crystal & case & method & remark & result \\
\hline
amorphous In-Ga-Zn-O (In:Ga:Zn = 1:3:2) & Ga atom (bonded to 4 O; 3.61 Å from the defect) at an O vacancy (charge +2; the missing O was bonded to 2 In, 1 Ga and 1 Zn; nearest metals In at 2.1 Å, Ga at 2.2 Å, Zn at 2.5 Å, Zn at 3.6 Å and In at 3.6 Å) & LAK on r²SCAN geometries & such values missed their lab check; a learned potential made the glass & C_Q (e²qQ/h) of ⁷¹Ga 9.5 MHz \\
amorphous InGaZnO4 of low density (5.24 g/cm³) & Ga atom (bonded to 4 O; 2.72 Å from the defect) at interstitial H (charge -1; as H on metal; nearest metals In at 1.7 Å, Ga at 2.7 Å, Zn at 3.0 Å, Zn at 3.3 Å and Ga at 3.5 Å) & r2SCAN meta-GGA & such values missed their lab check; a learned potential made the glass; usually not the lowest form at this charge & C_Q (e²qQ/h) of ⁷¹Ga 14.9 MHz; EFG asymmetry parameter η 0.70 \\
amorphous In-Ga-Zn oxide (In:Ga:Zn = 2:3:1) & Ga atom (bonded to 5 O; 3.21 Å from the defect) at an O vacancy holding one H (charge -1; as H on metal; the missing O was bonded to 1 In and 2 Ga; nearest metals Ga at 2.0 Å, In at 2.1 Å, Ga at 2.2 Å, Ga at 2.6 Å and Ga at 3.4 Å) & LAK on r²SCAN geometries & such values missed their lab check; a learned potential made the glass; it may ionize in a larger cell; metals trap two of the electrons, and in HSE06 such forms are almost never as stable as charge +1 & C_Q (e²qQ/h) of ⁷¹Ga -18.6 MHz \\
In-Ga-O in the amorphous phase (In:Ga at. ratio 1:1) & Ga atom (bonded to 4 O at 1.82 to 1.87 Å), pristine, quenched model 1 & r²SCAN with semicore states & such values missed their lab check; a learned potential made the glass & C_Q (e²qQ/h) of ⁷¹Ga 19.8 MHz \\
Ga-Zn-O in the amorphous phase (Ga:Zn at. ratio 1:1) & Ga atom (bonded to 4 O; 3.90 Å from the defect) at an O vacancy (charge +2; the missing O was bonded to 2 Ga and 1 Zn; nearest metals Zn at 2.7 Å, Ga at 2.7 Å, Ga at 3.1 Å, Zn at 3.7 Å and Ga at 3.8 Å) & r2SCAN meta-GGA & such values missed their lab check; a learned potential made the glass & C_Q (e²qQ/h) of ⁷¹Ga 9.8 MHz; EFG asymmetry parameter η 0.74 \\
In-Ga-O in the amorphous phase (In:Ga at. ratio 1:5) & Ga atom (bonded to 5 O at 1.91 to 1.98 Å), pristine, quenched model 1 & LAK on r²SCAN geometries & such values missed their lab check; a learned potential made the glass & C_Q (e²qQ/h) of ⁷¹Ga 14.9 MHz \\
Ga-Zn-O in the amorphous phase (Ga:Zn at. ratio 2:1) & Ga atom (bonded to 4 O; 3.98 Å from the defect) at interstitial H (charge -1; as H on metal; nearest metals Ga at 1.6 Å, Ga at 2.1 Å, Ga at 2.9 Å, Zn at 3.1 Å and Zn at 3.2 Å) & HSE06 on r²SCAN geometries & such values missed their lab check; a learned potential made the glass; usually not the lowest form at this charge; includes a lasting rearrangement of the glass & C_Q (e²qQ/h) of ⁷¹Ga 5.9 MHz \\
amorphous Ga-Zn oxide (Ga:Zn = 1:2) & Ga atom (bonded to 4 O; 2.93 Å from the defect) at interstitial H (charge +1; as a hydroxyl; nearest metals Zn at 2.5 Å, Zn at 2.5 Å, Zn at 2.5 Å, Zn at 2.9 Å and Ga at 2.9 Å) & r2SCAN meta-GGA & such values missed their lab check; a learned potential made the glass & C_Q (e²qQ/h) of ⁷¹Ga 10.9 MHz; EFG asymmetry parameter η 0.63 \\
amorphous In-Ga-Zn-O (In:Ga:Zn = 1:2:1) & Ga atom (bonded to 4 O at 1.81 to 1.92 Å) (the highest in coupling of 3 such), pristine, quenched model 2 & r2SCAN meta-GGA & such values missed their lab check; a learned potential made the glass & C_Q (e²qQ/h) of ⁷¹Ga 18.4 MHz; EFG asymmetry parameter η 0.74 \\
amorphous In-Ga-Zn-O (In:Ga:Zn = 4:2:3) & Ga atom (bonded to 4 O; 3.08 Å from the defect) at interstitial H (charge -1; as a hydroxyl; nearest metals Zn at 2.5 Å, In at 2.7 Å, In at 2.7 Å, In at 2.9 Å and Ga at 3.1 Å) & r2SCAN meta-GGA & such values missed their lab check; a learned potential made the glass; it may ionize in a larger cell; metals trap two of the electrons, and in HSE06 such forms are almost never as stable as charge +1 & C_Q (e²qQ/h) of ⁷¹Ga -23.7 MHz; EFG asymmetry parameter η 0.19 \\
Ga-Zn-O in the amorphous phase (Ga:Zn at. ratio 5:1) & Ga atom (bonded to 4 O at 1.79 to 1.88 Å), pristine, quenched model 1 & LAK on r²SCAN geometries & such values missed their lab check; a learned potential made the glass; the sign means little, as η is near 1 & C_Q (e²qQ/h) of ⁷¹Ga -15.8 MHz \\
amorphous Ga2O3 & Ga atom (bonded to 5 O; 3.06 Å from the defect) at interstitial H (charge +1; as a hydroxyl; nearest metals Ga at 2.3 Å, Ga at 2.4 Å, Ga at 2.5 Å, Ga at 2.7 Å and Ga at 3.1 Å) & HSE06 on r²SCAN geometries & such values missed their lab check; a learned potential made the glass & C_Q (e²qQ/h) of ⁷¹Ga -19.2 MHz \\
amorphous In-Ga-Zn-O (In:Ga:Zn = 3:1:2) & Ga atom (bonded to 4 O at 1.84 to 1.89 Å), pristine, quenched model 2 & r²SCAN with semicore states & such values missed their lab check; a learned potential made the glass & C_Q (e²qQ/h) of ⁷¹Ga 30.2 MHz \\
amorphous In-Ga-Zn oxide (In:Ga:Zn = 2:1:1) & Ga atom (bonded to 4 O; 3.32 Å from the defect) at an O vacancy (charge 0; the missing O was bonded to 3 In and 1 Zn; nearest metals In at 1.8 Å, In at 2.0 Å, Zn at 2.1 Å, In at 2.6 Å and Ga at 3.3 Å) & r2SCAN meta-GGA & such values missed their lab check; a learned potential made the glass; the sign means little, as η is near 1 & C_Q (e²qQ/h) of ⁷¹Ga 10.3 MHz; EFG asymmetry parameter η 0.93 \\
amorphous In-Ga-Zn oxide (In:Ga:Zn = 2:2:1) & Ga atom (bonded to 4 O; 3.16 Å from the defect) at interstitial H (charge +1; as a hydroxyl; nearest metals Ga at 2.3 Å, Zn at 2.6 Å, Ga at 2.9 Å, In at 3.1 Å and Ga at 3.2 Å) & HSE06 on r²SCAN geometries & such values missed their lab check; a learned potential made the glass; includes a lasting rearrangement of the glass & C_Q (e²qQ/h) of ⁷¹Ga 20.7 MHz \\
amorphous In-Ga-Zn-O (In:Ga:Zn = 5:1:6) & Ga atom (with a share of the trapped electrons; neighbours O at 1.96, 1.97 and 1.99 Å; nearest metal Zn at 2.54 Å; 1.52 Å from the defect) at an O vacancy (charge 0; the missing O was bonded to 1 In, 1 Ga and 1 Zn; nearest metals Ga at 1.5 Å, Zn at 1.7 Å, In at 2.4 Å, Zn at 3.2 Å and In at 3.7 Å) & r2SCAN meta-GGA & such values missed their lab check; a learned potential made the glass & C_Q (e²qQ/h) of ⁷¹Ga -21.9 MHz; EFG asymmetry parameter η 0.89 \\
amorphous In-Ga-Zn oxide (In:Ga:Zn = 2:1:2) & Ga atom (bonded to 4 O; 2.78 Å from the defect) at interstitial H (charge -1; as H on metal; nearest metals Zn at 1.6 Å, Zn at 1.7 Å, Ga at 2.8 Å, Zn at 3.3 Å and Ga at 3.3 Å) & r2SCAN meta-GGA & such values missed their lab check; a learned potential made the glass; usually not the lowest form at this charge & C_Q (e²qQ/h) of ⁷¹Ga 11.3 MHz; EFG asymmetry parameter η 0.86 \\
amorphous In-Ga-Zn-O (In:Ga:Zn = 1:1:2) & Ga atom (bonded to 4 O at 1.83 to 1.90 Å) (the lower in coupling of 2 such), pristine, quenched model 5 & HSE06 on r²SCAN geometries & such values missed their lab check; a learned potential made the glass & C_Q (e²qQ/h) of ⁷¹Ga -14.2 MHz \\
amorphous In-Ga-Zn oxide (In:Ga:Zn = 4:1:1) & Ga atom (with a share of the trapped electrons; neighbours O at 1.88, 1.88 and 1.90 Å; nearest metal In at 2.77 Å; 1.32 Å from the defect) at an O vacancy (charge 0; the missing O was bonded to 2 In, 1 Ga and 1 Zn; nearest metals Ga at 1.3 Å, In at 2.0 Å, In at 2.4 Å, Zn at 2.5 Å and In at 3.5 Å) & r2SCAN meta-GGA & such values missed their lab check; a learned potential made the glass & C_Q (e²qQ/h) of ⁷¹Ga -11.6 MHz; EFG asymmetry parameter η 0.57 \\
In-Ga-O in the amorphous phase (In:Ga at. ratio 1:2) & Ga atom (bonded to 6 O; 3.93 Å from the defect) at interstitial H (charge -1; as a hydroxyl; nearest metals Ga at 2.5 Å, In at 2.6 Å, Ga at 2.6 Å, In at 2.8 Å and Ga at 2.9 Å) & HSE06 on r²SCAN geometries & such values missed their lab check; a learned potential made the glass; metals trap two of the electrons, and in HSE06 such forms are almost never as stable as charge +1; includes a lasting rearrangement of the glass & C_Q (e²qQ/h) of ⁷¹Ga 9.3 MHz \\
In-Ga-O in the amorphous phase (In:Ga at. ratio 3:1) & Ga atom (bonded to 4 O; to 5 O without the defect; 2.44 Å from the defect) at an O vacancy holding one H (charge +1; as H on metal; the missing O was bonded to 1 In and 2 Ga; nearest metals Ga at 1.7 Å, In at 2.2 Å, Ga at 2.4 Å, Ga at 2.7 Å and Ga at 3.5 Å) & HSE06 on r²SCAN geometries & such values missed their lab check; a learned potential made the glass & C_Q (e²qQ/h) of ⁷¹Ga -20.8 MHz \\
amorphous In-Ga-Zn-O (In:Ga:Zn = 1:4:1) & Ga atom (bonded to 4 O; 3.65 Å from the defect) at an O vacancy holding one H (charge -1; as H on metal; the missing O was bonded to 1 In and 2 Ga; nearest metals Ga at 1.7 Å, In at 1.8 Å, Ga at 2.3 Å, Ga at 3.2 Å and Ga at 3.3 Å) & r2SCAN meta-GGA & such values missed their lab check; a learned potential made the glass; metals trap two of the electrons, and in HSE06 such forms are almost never as stable as charge +1 & C_Q (e²qQ/h) of ⁷¹Ga 21.5 MHz; EFG asymmetry parameter η 0.08 \\
amorphous In-Ga-Zn-O (In:Ga:Zn = 3:2:1) & Ga atom (bonded to 6 O; 2.44 Å from the defect) at interstitial H (charge +1; as a hydroxyl; nearest metals Ga at 2.4 Å, In at 2.6 Å, Zn at 2.6 Å, Ga at 2.8 Å and In at 3.1 Å) & LAK on r²SCAN geometries & such values missed their lab check; a learned potential made the glass & C_Q (e²qQ/h) of ⁷¹Ga 6.7 MHz \\